First-principles data

| formula | space group | system | theory | formation energy with respect to competing phases (LDA) [meV per atom] |
|---|---|---|---|---|
| tetragonal Mg(ClO$_{4}$)$_{2}$ (magnesium perchlorate) | I-4m2 | compare: mixture | LDA against the same mixture | 12 |